Simulation summary

At the r2SCAN meta-GGA level, Rh diffusion by exchange with a vacancy in orthorhombic TiSi2 [Cmcm] (Ti-site substitution plus Ti vacancy, a < c < b cell convention) shows a Bader atomic charge of rhodium in the transition-state configuration of -1.47 e, a μ(Rh) at the transition state of 0 μB, a relaxation volume at the saddle point of 13.5 Å³, a nearest rhodium-silicon distance at the transition state of 2.24 Å and a nearest rhodium-titanium distance at the transition state of 2.89 Å. At the r2SCAN meta-GGA level, substitutional Rh on the C site in cubic NbC [Fm-3m] shows a q_Bader(Rh) of -1.20 e, a local magnetic moment on Rh of 0 μB, a relaxation volume of 11.9 Å³, a minimum Rh-Nb distance of 2.46 Å and a minimum Rh-C distance of 3.19 Å.